Relaxed structures from a DFT study of an As vacancy near the interface of pseudomorphic Al0.25Ga0.75As on GaAs(001)

They can include metastable forms and reference structures, such as a clean host or a free molecule. Learned potentials proposed many of the starting structures, and made any amorphous part.

A periodic cell (Al12As95Ga84, charge -2, net moment 1 μB), relaxed in r2SCAN:
191
Lattice="11.3359 0 0 0 11.3359 0 0 0 34.0223" pbc="T T T"
As 1.412 1.417 0.722
As 7.08 1.416 0.717
As 4.253 4.256 0.717
As 9.921 4.258 0.718
As 1.412 7.084 0.717
As 7.08 7.084 0.72
As 4.254 9.924 0.718
As 9.921 9.926 0.717
Ga 8.501 0.004 2.153
Ga 0.002 2.845 2.157
Ga 5.666 2.835 2.152
Ga 2.831 5.668 2.153
Ga 8.501 5.671 2.156
Ga 0.001 8.508 2.152
Ga 5.666 8.504 2.156
Ga 2.83 11.332 2.156
As 4.241 1.423 3.56
As 9.928 1.416 3.56
As 1.41 4.269 3.576
As 7.085 4.25 3.565
As 4.248 7.083 3.564
As 9.92 7.093 3.563
As 1.42 9.91 3.574
As 7.08 9.927 3.566
Ga 0.011 0.007 5.002
Ga 5.653 0.006 4.996
Ga 2.821 2.834 5.001
Ga 8.514 2.835 4.994
Ga 0.003 5.702 5.022
Ga 5.66 5.663 4.995
Ga 2.828 8.478 5.019
Ga 8.507 8.512 4.995
As 1.416 1.42 6.419
As 7.083 1.421 6.387
As 4.233 4.257 6.406
As 9.931 4.258 6.404
As 7.083 7.088 6.391
As 4.235 9.919 6.406
As 9.933 9.921 6.405
As 1.415 7.094 6.477
Ga 8.506 0.003 7.815
Ga 5.658 2.836 7.817
Ga 8.511 5.682 7.82
Ga 5.656 8.494 7.822
Ga 0.006 2.853 7.865
Ga 2.8 5.599 7.911
Ga 0.029 8.586 7.916
Ga 2.827 11.327 7.869
As 4.278 1.406 9.224
As 9.887 1.437 9.217
As 7.052 4.289 9.208
As 4.215 7.108 9.238
As 9.951 7.07 9.237
As 7.114 9.888 9.209
As 1.484 4.093 9.373
As 1.349 10.092 9.383
Ga 8.475 2.868 10.602
Ga 0.029 5.608 10.639
Ga 2.804 8.569 10.646
Ga 5.69 11.308 10.604
Ga 5.628 5.674 10.652
Ga 8.537 8.499 10.651
Ga 0.038 0.447 10.975
Ga 2.771 2.394 10.976
As 7.086 1.417 12.032
As 4.23 4.2 12.008
As 9.977 4.155 12.043
As 1.417 7.084 12.039
As 7.085 7.084 12.037
As 9.938 9.967 12.012
As 4.196 10.016 12.05
Ga 2.744 0.528 13.116
Ga 0.083 2.285 13.086
Ga 5.691 2.873 13.447
Ga 2.807 5.593 13.429
Ga 8.557 5.647 13.429
Ga 5.614 8.518 13.43
Ga 0.029 8.572 13.43
Ga 8.477 11.294 13.45
As 1.339 4.064 14.683
As 1.497 10.089 14.697
As 9.895 1.383 14.847
As 4.212 7.069 14.83
As 9.959 7.096 14.829
As 4.282 1.447 14.852
As 7.115 4.277 14.86
As 7.058 9.886 14.862
Ga 8.515 2.833 16.25
Ga 2.825 2.855 16.207
Ga 0.032 5.584 16.153
Ga 5.658 5.682 16.245
Ga 8.514 8.482 16.25
Ga 2.804 8.572 16.164
Ga 0.011 11.309 16.206
Ga 5.66 11.331 16.25
As 1.415 7.076 17.594
As 1.416 1.413 17.651
As 7.087 1.412 17.675
As 4.242 4.257 17.665
As 9.939 4.251 17.664
As 7.084 7.081 17.679
As 4.237 9.917 17.666
As 9.933 9.911 17.666
Ga 0.004 8.468 19.049
Ga 2.822 0.003 19.07
Ga 0.014 2.827 19.07
Ga 5.659 2.832 19.072
Ga 2.833 5.693 19.051
Ga 8.51 5.659 19.075
Ga 5.662 8.507 19.077
Ga 8.515 11.333 19.075
As 4.244 1.416 20.512
As 9.927 1.417 20.513
As 7.086 4.244 20.509
As 1.424 4.261 20.499
As 4.248 7.088 20.512
As 9.921 7.079 20.512
As 1.412 9.901 20.498
As 7.089 9.921 20.51
Al 5.668 0.001 21.918
Ga 2.832 2.84 21.922
Ga 8.504 2.83 21.926
Al 0.003 5.663 21.918
Al 5.669 5.666 21.916
Ga 2.832 8.504 21.926
Ga 8.503 8.5 21.924
Al 0.004 11.326 21.914
As 1.414 1.411 23.349
As 7.082 1.412 23.355
As 4.256 4.255 23.354
As 9.924 4.252 23.354
As 1.414 7.08 23.354
As 7.082 7.08 23.352
As 4.255 9.923 23.353
As 9.923 9.92 23.354
Ga 2.835 0.002 24.771
Ga 0 2.83 24.771
Ga 5.668 2.834 24.773
Ga 2.835 5.668 24.772
Ga 8.503 5.667 24.771
Ga 0 8.5 24.773
Ga 5.668 8.501 24.771
Ga 8.502 11.334 24.772
As 4.25 1.419 26.203
As 9.918 1.417 26.203
As 1.418 4.248 26.201
As 7.086 4.25 26.203
As 4.25 7.086 26.203
As 9.918 7.085 26.203
As 1.418 9.919 26.202
As 7.086 9.917 26.203
Al 0 0 27.618
Al 5.668 0 27.618
Ga 2.834 2.834 27.628
Ga 8.502 2.834 27.628
Al 0.001 5.667 27.617
Al 5.668 5.668 27.618
Ga 2.834 8.503 27.628
Ga 8.502 8.502 27.628
As 1.413 1.414 29.047
As 7.08 1.414 29.047
As 4.255 4.256 29.047
As 9.923 4.256 29.046
As 1.412 7.082 29.047
As 7.08 7.082 29.047
As 4.255 9.924 29.046
As 9.923 9.924 29.047
Ga 2.833 0.001 30.474
Ga 8.502 0.001 30.474
Ga 0 2.835 30.474
Ga 5.668 2.835 30.474
Ga 2.833 5.669 30.474
Ga 8.502 5.669 30.474
Ga 0 8.504 30.474
Ga 5.667 8.503 30.474
As 4.25 1.419 31.895
As 9.917 1.421 31.895
As 1.418 4.25 31.897
As 7.085 4.252 31.896
As 4.249 7.088 31.896
As 9.917 7.087 31.896
As 1.417 9.921 31.897
As 7.085 9.919 31.896
Al 5.667 0.001 33.319
Al 11.335 0.005 33.32
Ga 2.834 2.833 33.331
Ga 8.501 2.837 33.33
Al -0.001 5.67 33.319
Al 5.667 5.67 33.319
Ga 2.833 8.504 33.33
Ga 8.501 8.503 33.331

A periodic cell (Al12As95Ga84, charge -1), relaxed in r2SCAN:
191
Lattice="11.3359 0 0 0 11.3359 0 0 0 34.0223" pbc="T T T"
As 1.414 1.415 0.736
As 7.082 1.415 0.722
As 4.255 4.255 0.727
As 9.921 4.257 0.723
As 1.414 7.083 0.723
As 7.082 7.083 0.73
As 4.256 9.921 0.723
As 9.922 9.923 0.727
Ga 8.501 0.004 2.156
Ga 0 2.847 2.162
Ga 5.67 2.832 2.156
Ga 2.831 5.668 2.157
Ga 8.504 5.668 2.161
Ga 0.003 8.504 2.157
Ga 5.666 8.504 2.161
Ga 2.834 11.325 2.162
As 4.245 1.419 3.569
As 9.927 1.415 3.569
As 7.09 4.245 3.576
As 1.408 4.273 3.587
As 4.247 7.082 3.575
As 9.925 7.088 3.576
As 1.426 9.899 3.587
As 7.08 9.927 3.576
Ga 0.016 0.004 4.997
Ga 5.653 0.003 5.005
Ga 2.818 2.83 4.997
Ga 8.518 2.831 5.005
Ga 0.006 5.702 5.039
Ga 5.662 5.66 4.995
Ga 2.829 8.468 5.037
Ga 8.509 8.51 4.994
As 1.417 1.417 6.425
As 7.086 1.417 6.407
As 4.229 4.25 6.406
As 9.945 4.245 6.426
As 7.086 7.085 6.391
As 4.226 9.924 6.425
As 9.942 9.92 6.406
As 1.417 7.085 6.517
Ga 5.65 2.839 7.814
Ga 8.517 5.68 7.81
Ga 5.654 8.489 7.81
Ga 8.521 11.33 7.815
Ga 0.024 2.837 7.886
Ga 2.809 5.568 7.933
Ga 0.026 8.601 7.934
Ga 2.81 11.332 7.885
As 4.281 1.399 9.242
As 9.891 1.434 9.244
As 7.043 4.294 9.192
As 4.209 7.107 9.233
As 9.961 7.061 9.234
As 7.127 9.875 9.192
As 1.502 4.045 9.431
As 1.333 10.124 9.431
Ga 8.444 2.87 10.585
Ga 0.041 5.608 10.637
Ga 5.64 5.691 10.63
Ga 8.529 8.477 10.631
Ga 2.793 8.559 10.636
Ga 5.725 11.298 10.585
Ga 11.252 0.393 11.056
Ga 2.919 2.44 11.053
As 7.084 1.416 12.033
As 9.906 4.215 12.006
As 1.416 7.084 12.04
As 7.084 7.084 12.031
As 4.264 9.954 12.005
As 4.282 4.247 12.051
As 9.886 9.922 12.052
Ga 2.911 0.445 13.024
Ga 11.257 2.386 13.027
Ga 2.795 5.602 13.439
Ga 8.537 5.675 13.442
Ga 5.631 8.493 13.442
Ga 0.037 8.566 13.439
Ga 5.722 2.88 13.468
Ga 8.445 11.288 13.469
As 1.319 4.038 14.639
As 1.513 10.13 14.639
As 9.886 1.384 14.832
As 4.279 1.45 14.831
As 4.207 7.068 14.832
As 9.959 7.102 14.833
As 7.124 4.29 14.876
As 7.044 9.877 14.876
Ga 0.021 5.569 16.138
Ga 2.811 8.601 16.142
Ga 2.802 2.845 16.188
Ga 0.029 11.325 16.185
Ga 8.521 2.842 16.256
Ga 5.652 5.686 16.257
Ga 8.516 8.484 16.261
Ga 5.645 11.328 16.251
As 1.413 1.416 17.647
As 4.227 4.249 17.643
As 1.414 7.083 17.552
As 9.944 9.924 17.643
As 7.081 1.415 17.657
As 9.942 4.251 17.665
As 7.081 7.083 17.679
As 4.228 9.923 17.666
Ga 2.828 5.702 19.031
Ga 0.003 8.468 19.031
Ga 2.816 0.006 19.075
Ga 8.515 0.002 19.063
Ga 0.015 2.829 19.075
Ga 5.653 2.834 19.063
Ga 8.508 5.662 19.078
Ga 5.66 8.51 19.078
As 4.242 1.419 20.503
As 9.922 1.419 20.503
As 7.081 4.243 20.497
As 1.425 4.271 20.486
As 4.242 7.088 20.498
As 9.922 7.085 20.498
As 1.408 9.897 20.486
As 7.09 9.926 20.497
Al 5.668 0.005 21.913
Ga 2.833 2.849 21.917
Ga 8.499 2.831 21.924
Al 0.002 5.668 21.913
Al 5.665 5.668 21.909
Ga 2.829 8.504 21.923
Ga 8.503 8.504 21.92
Al -0.001 11.324 21.907
As 1.412 1.414 23.334
As 4.256 4.258 23.349
As 9.922 4.255 23.344
As 1.412 7.082 23.349
As 7.08 7.082 23.341
As 4.254 9.924 23.343
As 9.922 9.922 23.349
As 7.08 1.414 23.35
Ga 2.834 0.005 24.764
Ga 8.501 0 24.772
Ga -0.001 2.831 24.765
Ga 5.668 2.836 24.772
Ga 2.833 5.67 24.772
Ga 8.501 5.669 24.767
Ga -0.001 8.502 24.772
Ga 5.667 8.503 24.767
As 4.249 1.419 26.198
As 9.918 1.419 26.199
As 1.417 4.248 26.197
As 7.087 4.252 26.199
As 4.25 7.088 26.199
As 9.917 7.086 26.199
As 1.419 9.921 26.197
As 7.085 9.918 26.199
Al 0.001 0.002 27.616
Al 5.667 0.001 27.616
Ga 2.833 2.835 27.627
Ga 8.502 2.836 27.628
Al 0 5.668 27.616
Al 5.668 5.67 27.616
Ga 2.834 8.505 27.627
Ga 8.501 8.503 27.628
As 1.413 1.414 29.047
As 7.081 1.414 29.046
As 4.255 4.256 29.046
As 9.924 4.256 29.047
As 1.413 7.082 29.047
As 7.08 7.082 29.047
As 4.255 9.925 29.047
As 9.924 9.925 29.046
Ga 2.833 0.001 30.475
Ga 8.502 0.001 30.474
Ga 0.001 2.835 30.475
Ga 5.667 2.836 30.474
Ga 2.834 5.668 30.475
Ga 8.502 5.669 30.474
Ga 0 8.504 30.475
Ga 5.668 8.503 30.475
As 4.25 1.419 31.899
As 9.918 1.419 31.9
As 1.419 4.249 31.902
As 7.085 4.252 31.899
As 4.251 7.086 31.899
As 9.918 7.088 31.899
As 1.417 9.921 31.902
As 7.087 9.918 31.899
Al 0 0.005 33.326
Al 5.669 0 33.32
Ga 2.835 2.831 33.336
Ga 8.502 2.836 33.33
Al 0 5.67 33.32
Al 5.668 5.67 33.324
Ga 2.834 8.502 33.33
Ga 8.502 8.502 33.334

A periodic cell (Al12As95Ga84, net moment 1 μB), relaxed in r2SCAN:
191
Lattice="11.3359 0 0 0 11.3359 0 0 0 34.0223" pbc="T T T"
As 1.434 1.396 0.722
As 7.097 1.4 0.712
As 4.27 4.237 0.715
As 9.936 4.24 0.713
As 1.429 7.067 0.712
As 7.098 7.066 0.718
As 4.27 9.906 0.712
As 9.938 9.905 0.715
Ga 0.015 2.819 2.138
Ga 5.687 2.816 2.139
Ga 2.849 5.65 2.135
Ga 8.52 5.65 2.143
Ga 0.018 8.484 2.139
Ga 5.683 8.487 2.139
Ga 2.858 11.312 2.147
Ga 8.52 11.321 2.135
As 4.282 1.393 3.564
As 9.939 1.397 3.556
As 1.436 4.232 3.556
As 7.108 4.226 3.562
As 4.269 7.062 3.555
As 9.945 7.061 3.562
As 1.44 9.889 3.564
As 7.107 9.902 3.555
Ga 2.851 2.806 4.972
Ga 8.527 2.809 4.988
Ga 0.025 5.644 4.989
Ga 5.685 5.644 4.973
Ga 2.853 8.462 4.991
Ga 8.526 8.486 4.972
Ga 0.028 11.319 4.973
Ga 5.709 11.317 4.992
As 1.435 1.399 6.396
As 7.136 1.389 6.43
As 4.269 4.219 6.388
As 9.956 4.215 6.41
As 1.445 7.036 6.43
As 7.111 7.06 6.38
As 4.272 9.898 6.387
As 9.951 9.901 6.388
Ga 5.681 2.813 7.813
Ga 8.528 5.642 7.798
Ga 0.021 8.49 7.814
Ga 5.693 8.477 7.79
Ga 2.856 11.314 7.806
Ga 0.032 2.802 7.854
Ga 2.851 5.58 7.857
Ga 8.591 11.32 7.858
As 4.257 1.394 9.231
As 7.115 4.223 9.215
As 4.279 7.047 9.199
As 9.947 7.055 9.216
As 1.44 9.914 9.232
As 7.123 9.891 9.2
As 10.049 1.361 9.336
As 1.474 4.122 9.335
Ga 8.514 2.774 10.618
Ga 5.688 5.645 10.618
Ga 0.06 5.656 10.618
Ga 2.874 8.483 10.592
Ga 8.526 8.482 10.618
Ga 5.687 11.296 10.591
Ga 2.839 2.616 10.869
Ga 0.219 11.333 10.871
As 7.054 1.418 12.032
As 4.263 4.253 12.043
As 9.888 4.282 11.999
As 1.416 7.116 12.032
As 7.052 7.118 12.025
As 9.917 9.907 12.043
As 4.183 9.987 11.999
Ga 2.495 0.337 12.874
Ga 2.844 5.7 13.408
Ga 5.608 8.562 13.433
Ga 8.47 11.326 13.408
Ga 5.637 2.838 13.475
Ga 8.459 5.71 13.463
Ga 11.331 8.532 13.475
Ga 11.108 3.061 13.665
As 4.093 1.386 14.694
As 1.449 10.075 14.695
As 4.228 7.118 14.85
As 7.053 9.941 14.85
As 9.874 1.393 14.874
As 1.441 4.294 14.873
As 7.065 4.268 14.864
As 9.901 7.106 14.864
Ga 5.563 0.032 16.178
Ga 2.843 2.805 16.245
Ga 2.801 8.606 16.182
Ga 0.028 11.326 16.241
Ga 8.463 2.865 16.296
Ga 5.644 5.696 16.269
Ga 11.305 5.706 16.291
Ga 8.474 8.525 16.273
As 7.014 1.42 17.642
As 1.41 7.152 17.642
As 1.397 1.433 17.679
As 4.226 4.265 17.666
As 9.906 4.267 17.697
As 7.063 7.103 17.687
As 9.908 9.946 17.666
As 4.222 9.951 17.664
Ga 2.813 0.02 19.097
Ga 8.465 0.02 19.069
Ga 11.324 2.845 19.107
Ga 5.644 2.854 19.091
Ga 2.813 5.704 19.069
Ga 8.481 5.688 19.108
Ga 5.641 8.528 19.088
Ga 11.315 8.525 19.091
As 4.233 1.435 20.519
As 9.887 1.429 20.507
As 1.407 4.277 20.507
As 7.068 4.26 20.518
As 4.23 7.105 20.509
As 9.905 7.106 20.518
As 1.402 9.933 20.519
As 7.069 9.936 20.51
Al 5.654 0.016 21.931
Al 11.313 0.014 21.926
Ga 8.486 2.845 21.945
Ga 2.821 2.856 21.94
Al 5.65 5.684 21.927
Al 11.324 5.683 21.932
Ga 2.818 8.515 21.944
Ga 8.486 8.52 21.941
As 1.398 1.426 23.349
As 7.07 1.422 23.36
As 4.246 4.268 23.359
As 9.913 4.265 23.355
As 1.403 7.09 23.36
As 7.069 7.091 23.354
As 4.246 9.933 23.355
As 9.911 9.933 23.358
Ga 2.823 0.011 24.775
Ga 8.493 0.008 24.784
Ga 5.659 2.843 24.782
Ga 11.327 2.842 24.78
Ga 2.825 5.677 24.784
Ga 8.493 5.677 24.779
Ga 5.659 8.511 24.781
Ga 11.327 8.51 24.782
As 4.244 1.422 26.202
As 9.914 1.423 26.204
As 1.414 4.253 26.204
As 7.083 4.254 26.204
As 4.246 7.091 26.205
As 9.913 7.089 26.204
As 1.415 9.923 26.202
As 7.082 9.921 26.205
Al 5.664 0.003 27.619
Al 11.334 0.003 27.62
Ga 2.831 2.836 27.632
Ga 8.5 2.837 27.632
Al 5.666 5.67 27.62
Al 11.333 5.67 27.62
Ga 2.831 8.505 27.631
Ga 8.499 8.504 27.632
As 1.415 1.41 29.047
As 7.083 1.41 29.047
As 4.258 4.252 29.046
As 9.926 4.252 29.047
As 1.415 7.078 29.047
As 7.083 7.078 29.047
As 4.258 9.921 29.047
As 9.926 9.921 29.046
Ga 0.005 2.829 30.472
Ga 5.672 2.83 30.471
Ga 2.838 5.663 30.471
Ga 8.506 5.664 30.471
Ga 0.004 8.498 30.471
Ga 5.672 8.498 30.471
Ga 2.838 11.332 30.471
Ga 8.507 11.331 30.471
As 4.259 1.409 31.893
As 9.928 1.408 31.895
As 1.427 4.239 31.896
As 7.094 4.242 31.894
As 4.26 7.076 31.894
As 9.927 7.077 31.893
As 1.427 9.91 31.894
As 7.095 9.908 31.894
Ga 2.845 2.821 33.323
Ga 8.512 2.824 33.319
Al 0.01 5.658 33.31
Al 5.679 5.658 33.313
Ga 2.845 8.491 33.319
Ga 8.513 8.491 33.321
Al 0.013 11.326 33.315
Al 5.679 11.326 33.31

A periodic cell (Al12As95Ga84, net moment 1 μB), relaxed in r2SCAN:
191
Lattice="11.3359 0 0 0 11.3359 0 0 0 34.0223" pbc="T T T"
As 1.415 1.416 0.717
As 7.083 1.415 0.704
As 4.251 4.252 0.702
As 9.921 4.256 0.707
As 1.415 7.084 0.704
As 7.083 7.084 0.708
As 4.255 9.922 0.707
As 9.925 9.925 0.701
Ga 8.507 0.004 2.123
Ga 5.665 2.833 2.123
Ga 11.333 2.841 2.136
Ga 2.833 5.666 2.123
Ga 8.503 5.67 2.13
Ga 0.003 8.508 2.123
Ga 5.669 8.504 2.13
Ga 2.84 11.334 2.135
As 9.915 1.42 3.549
As 7.077 4.251 3.539
As 4.25 7.077 3.539
As 9.922 7.095 3.54
As 1.419 9.916 3.549
As 7.095 9.923 3.54
As 4.26 1.416 3.551
As 1.416 4.261 3.551
Ga 0.007 0.008 4.963
Ga 5.691 0.002 4.966
Ga 2.829 2.83 4.962
Ga 8.485 2.836 4.962
Ga 0.001 5.691 4.966
Ga 5.665 5.666 4.963
Ga 2.835 8.486 4.962
Ga 8.508 8.508 4.964
As 1.419 1.419 6.382
As 7.091 1.419 6.409
As 4.247 4.248 6.379
As 9.895 4.278 6.353
As 1.418 7.092 6.409
As 7.086 7.087 6.374
As 4.277 9.896 6.353
As 9.926 9.927 6.381
Ga 8.534 0.002 7.825
Ga 5.646 2.836 7.817
Ga 11.304 2.871 7.755
Ga 2.836 5.647 7.817
Ga 8.492 5.681 7.804
Ga 0.001 8.535 7.825
Ga 5.68 8.493 7.804
Ga 2.87 11.305 7.755
As 4.218 1.39 9.211
As 9.965 1.45 9.221
As 1.389 4.219 9.21
As 7.077 4.25 9.217
As 4.249 7.078 9.217
As 9.922 7.096 9.219
As 7.096 9.923 9.219
As 1.449 9.966 9.221
Ga 5.664 0.006 10.614
Ga 0.407 0.408 10.641
Ga 2.448 2.449 10.618
Ga 8.507 2.831 10.616
Ga 5.597 5.597 10.639
Ga 0.005 5.664 10.615
Ga 2.829 8.507 10.615
Ga 8.574 8.575 10.642
As 4.08 4.081 11.949
As 10.092 10.093 11.95
As 7.085 1.417 12.032
As 9.956 4.214 12.038
As 1.416 7.086 12.032
As 7.084 7.085 12.006
As 4.214 9.956 12.038
Ga 5.622 2.843 13.399
Ga 2.842 5.623 13.399
Ga 8.501 5.666 13.448
Ga 5.665 8.501 13.448
Ga 11.322 8.545 13.399
Ga 8.544 11.323 13.4
Ga 2.792 0.026 13.495
Ga 0.029 2.789 13.491
As 7.062 4.244 14.833
As 4.243 7.063 14.833
As 9.921 7.105 14.833
As 7.104 9.922 14.833
As 4.246 1.434 14.865
As 9.912 1.396 14.872
As 1.433 4.246 14.864
As 1.394 9.912 14.873
Ga 2.837 2.838 16.298
Ga 8.484 2.845 16.268
Ga 5.666 5.667 16.265
Ga 11.321 5.678 16.259
Ga 2.844 8.485 16.268
Ga 8.5 8.501 16.269
Ga 5.677 11.321 16.26
Ga 11.327 11.329 16.297
As 1.413 1.414 17.7
As 7.078 1.413 17.688
As 4.257 4.258 17.701
As 9.912 4.257 17.681
As 1.412 7.079 17.688
As 7.081 7.082 17.686
As 4.256 9.913 17.681
As 9.911 9.912 17.703
Ga 5.667 2.833 19.113
Ga 11.33 2.837 19.107
Ga 2.832 5.668 19.113
Ga 8.498 5.669 19.108
Ga 5.668 8.499 19.108
Ga 11.334 8.497 19.113
Ga 2.836 11.331 19.107
Ga 8.496 11.335 19.113
As 4.248 1.415 20.531
As 9.913 1.421 20.53
As 1.414 4.249 20.531
As 7.087 4.248 20.532
As 4.247 7.088 20.532
As 9.914 7.083 20.533
As 1.42 9.914 20.53
As 7.083 9.915 20.533
Al -0.001 0 21.941
Al 5.666 5.667 21.944
Al 11.333 5.667 21.947
Al 5.666 11.334 21.947
Ga 2.83 2.831 21.956
Ga 8.501 2.834 21.959
Ga 2.833 8.502 21.959
Ga 8.5 8.501 21.958
As 1.41 1.411 23.37
As 7.079 1.412 23.369
As 4.253 4.254 23.367
As 9.922 4.255 23.372
As 1.411 7.08 23.369
As 7.079 7.08 23.369
As 4.254 9.923 23.372
As 9.923 9.924 23.367
Ga 2.832 -0.001 24.792
Ga 8.502 0 24.79
Ga 5.666 2.834 24.79
Ga 11.335 2.833 24.792
Ga 2.833 5.667 24.79
Ga 8.5 5.668 24.792
Ga -0.001 8.502 24.79
Ga 5.667 8.501 24.792
As 4.249 1.419 26.212
As 9.916 1.418 26.212
As 1.418 4.25 26.212
As 7.084 4.249 26.211
As 4.248 7.085 26.211
As 9.917 7.087 26.211
As 1.417 9.917 26.212
As 7.086 9.918 26.211
Al -0.001 0 27.625
Al 5.668 0 27.624
Ga 2.833 2.834 27.637
Ga 8.5 2.834 27.637
Al -0.001 5.669 27.624
Al 5.667 5.668 27.625
Ga 2.833 8.501 27.637
Ga 8.502 8.503 27.637
As 1.412 1.413 29.048
As 7.08 1.413 29.05
As 4.254 4.255 29.05
As 9.922 4.256 29.047
As 1.412 7.081 29.05
As 7.08 7.081 29.048
As 4.255 9.923 29.047
As 9.923 9.924 29.05
Ga 2.834 0 30.469
Ga 8.503 0.001 30.472
Ga -0.001 2.835 30.469
Ga 5.667 2.834 30.472
Ga 2.833 5.668 30.472
Ga 8.502 5.669 30.47
Ga 0 8.503 30.472
Ga 5.668 8.502 30.47
As 4.248 1.417 31.891
As 9.92 1.42 31.892
As 1.416 4.249 31.891
As 7.086 4.251 31.891
As 4.251 7.087 31.891
As 9.917 7.086 31.891
As 1.419 9.921 31.892
As 7.086 9.918 31.891
Al 0.004 0.005 33.307
Al 5.668 0 33.305
Ga 2.831 2.832 33.315
Ga 8.502 2.836 33.314
Al -0.001 5.669 33.305
Al 5.668 5.669 33.306
Ga 2.835 8.503 33.314
Ga 8.502 8.503 33.314

A periodic cell (Al12As95Ga84, charge +1), relaxed in r2SCAN:
191
Lattice="11.3359 0 0 0 11.3359 0 0 0 34.0223" pbc="T T T"
As 1.417 1.393 0.715
As 7.086 1.399 0.704
As 4.258 4.236 0.709
As 9.923 4.236 0.707
As 1.418 7.067 0.704
As 7.085 7.064 0.711
As 4.257 9.902 0.706
As 9.925 9.904 0.708
Ga 5.673 2.812 2.124
Ga 11.334 2.814 2.124
Ga 2.834 5.649 2.121
Ga 8.501 5.643 2.127
Ga 0.002 8.479 2.123
Ga 5.665 8.479 2.125
Ga 2.836 11.305 2.129
Ga 8.502 11.317 2.12
As 4.255 1.392 3.543
As 9.917 1.393 3.548
As 1.418 4.23 3.543
As 9.925 7.058 3.546
As 7.085 9.897 3.542
As 7.088 4.223 3.555
As 4.252 7.056 3.551
As 1.425 9.877 3.557
Ga 8.498 8.471 4.946
Ga 0.007 11.31 4.946
Ga 2.838 2.812 4.951
Ga 8.503 2.803 4.972
Ga 0 5.637 4.961
Ga 5.663 5.635 4.964
Ga 2.832 8.448 4.982
Ga 5.665 11.305 4.955
As 1.419 1.395 6.369
As 7.064 1.393 6.392
As 4.245 4.216 6.393
As 9.932 4.218 6.393
As 1.432 7 6.422
As 7.087 7.053 6.373
As 4.25 9.888 6.381
As 9.928 9.887 6.361
Ga 2.858 0.009 7.775
Ga 0.05 2.831 7.804
Ga 5.64 2.807 7.824
Ga 8.503 5.637 7.785
Ga 11.325 8.445 7.763
Ga 5.662 8.459 7.782
Ga 8.489 11.287 7.758
Ga 2.826 5.55 7.882
As 9.896 1.434 9.181
As 7.082 4.229 9.211
As 9.937 7.035 9.209
As 4.242 7.052 9.214
As 1.457 9.874 9.171
As 7.102 9.87 9.187
As 4.224 1.387 9.264
As 1.469 4.064 9.378
Ga 11.092 11.065 10.362
Ga 8.463 2.804 10.643
Ga 0.052 5.633 10.608
Ga 5.637 5.62 10.62
Ga 8.486 8.437 10.602
Ga 2.859 8.482 10.643
Ga 5.685 11.286 10.579
Ga 2.761 2.474 10.983
As 7.039 1.415 12.036
As 4.219 4.2 12.047
As 9.898 4.27 12.006
As 1.414 7.088 12.037
As 7.04 7.079 12.032
As 4.224 9.973 12.02
As 9.881 9.884 12.062
Ga 2.773 0.375 13.096
Ga 8.465 0.028 13.429
Ga 2.86 5.688 13.427
Ga 5.678 2.883 13.488
Ga 8.495 5.72 13.47
Ga 0.054 8.544 13.468
Ga 5.643 8.546 13.45
Ga 11.146 3.067 13.67
As 1.483 10.114 14.691
As 4.225 1.448 14.818
As 9.901 1.405 14.875
As 1.458 4.301 14.896
As 7.102 4.295 14.879
As 4.246 7.117 14.855
As 9.936 7.134 14.858
As 7.084 9.937 14.859
Ga 5.644 0.023 16.249
Ga 2.833 8.62 16.19
Ga 0.048 0.009 16.257
Ga 2.858 2.836 16.299
Ga 8.494 2.88 16.309
Ga 5.667 5.709 16.289
Ga 11.328 5.728 16.305
Ga 8.507 8.532 16.29
As 1.436 7.173 17.648
As 1.416 1.441 17.697
As 7.067 1.438 17.677
As 4.256 4.286 17.693
As 9.931 4.285 17.704
As 7.088 7.116 17.697
As 4.248 9.956 17.68
As 9.938 9.957 17.676
Ga 2.836 0.027 19.116
Ga 8.506 0.03 19.098
Ga 0.008 2.861 19.123
Ga 5.669 2.865 19.116
Ga 2.836 5.725 19.089
Ga 8.502 5.698 19.123
Ga 0.004 8.537 19.108
Ga 5.666 8.534 19.109
As 4.253 1.444 20.529
As 9.916 1.444 20.525
As 1.428 4.292 20.515
As 7.091 4.272 20.532
As 4.251 7.118 20.526
As 9.925 7.117 20.525
As 1.424 9.941 20.531
As 7.093 9.946 20.519
Al 0 0.022 21.942
Al 5.673 0.022 21.942
Al 0.003 5.693 21.943
Al 5.668 5.691 21.942
Ga 2.838 2.866 21.952
Ga 8.504 2.854 21.963
Ga 2.836 8.524 21.962
Ga 8.504 8.527 21.955
As 1.416 1.436 23.358
As 7.085 1.429 23.368
As 4.26 4.275 23.366
As 9.929 4.274 23.364
As 1.417 7.098 23.368
As 7.085 7.1 23.362
As 4.262 9.942 23.364
As 9.927 9.942 23.365
Ga 2.836 0.018 24.785
Ga 8.504 0.013 24.792
Ga 0.003 2.849 24.79
Ga 5.67 2.848 24.791
Ga 2.836 5.682 24.792
Ga 8.504 5.683 24.788
Ga 0.001 8.516 24.79
Ga 5.671 8.516 24.79
As 4.253 1.429 26.208
As 9.922 1.429 26.208
As 1.423 4.259 26.21
As 7.091 4.26 26.208
As 4.254 7.096 26.209
As 9.921 7.096 26.208
As 1.423 9.929 26.206
As 7.091 9.927 26.209
Al 0.002 0.005 27.622
Al 5.669 0.005 27.622
Ga 2.836 2.839 27.635
Ga 8.504 2.839 27.635
Al 0.001 5.673 27.623
Al 5.67 5.673 27.623
Ga 2.836 8.508 27.634
Ga 8.504 8.507 27.635
As 1.417 1.413 29.047
As 7.084 1.413 29.047
As 4.259 4.256 29.047
As 9.927 4.256 29.048
As 1.417 7.082 29.047
As 7.085 7.081 29.047
As 4.259 9.924 29.047
As 9.928 9.924 29.047
Ga 0.002 2.83 30.468
Ga 5.669 2.83 30.468
Ga 2.835 5.663 30.469
Ga 8.503 5.665 30.468
Ga 0.001 8.498 30.468
Ga 5.67 8.498 30.468
Ga 2.835 11.333 30.468
Ga 8.504 11.332 30.468
As 4.253 1.409 31.892
As 9.923 1.409 31.89
As 1.422 4.24 31.893
As 7.089 4.243 31.89
As 4.254 7.077 31.89
As 9.921 7.078 31.891
As 1.421 9.911 31.89
As 7.09 9.909 31.891
Ga 2.835 2.819 33.315
Ga 8.503 2.822 33.308
Al 0 5.655 33.303
Al 5.669 5.655 33.304
Ga 2.835 8.49 33.307
Ga 8.503 8.488 33.312
Al 0.001 11.323 33.305
Al 5.669 11.323 33.303
